DFT results

formula  symmetry  method  result  lab value
FeBe16Sn7Ge8As32  P-4  r2SCAN  mass per unit volume 5.00 g/cm3; formation energy with respect to competing phases 30 meV atom⁻¹; cohesive energy 3.51 eV atom⁻¹; density of states at the Fermi level 0.09 per eV per atom  -
LiHf2N3  Immm  r2SCAN  mass per unit volume 9.93 g/cm3; formation energy with respect to competing phases -103 meV atom⁻¹; cohesive energy 6.56 eV atom⁻¹  -
Ba2CoF6  Cmce  r2SCAN  mass per unit volume 5.48 g/cm3; formation energy with respect to competing phases 1 meV atom⁻¹; cohesive energy 5.11 eV atom⁻¹  -
ZrRuAs  P-62m  r²SCAN+rVV10  mass per unit volume 9.09 g/cm3; formation energy with respect to competing phases 6 meV atom⁻¹; cohesive energy 6.21 eV atom⁻¹; density of states at the Fermi level 0.78 per eV per atom  -
rhombohedral lead metaniobate  R3m, no. 160  r2SCAN  mass per unit volume 6.55 g/cm3; formation energy with respect to competing phases 7 meV atom⁻¹; cohesive energy 6.24 eV atom⁻¹  density 6.48 g/cm³ (changbaiite)
olivine Er2ZnS4  -  r2SCAN  mass per unit volume 5.37 g/cm3; formation energy with respect to competing phases 13 meV atom⁻¹  -
ThCu3 intermetallic  P6_3/mmc, no. 194  r2SCAN  mass per unit volume 9.84 g/cm3; formation energy with respect to competing phases 76 meV atom⁻¹; cohesive energy 4.49 eV atom⁻¹; density of states at the Fermi level 0.48 per eV per atom  -
rhodium  Fm-3m, no. 225  r2SCAN  mass per unit volume 12.46 g/cm3; cohesive energy 5.44 eV atom⁻¹; density of states at the Fermi level 1.244 per eV per atom  density 12.41 g/cm³ (at STP), cohesive energy 5.77 eV per atom (heat of sublimation)